Calculated properties

We ran r2SCAN on the He interstitial (He_i) in Y8C3OSe4 (R-3m) and found that its change of the cell's net moment with one He atom added is 0.00 μB.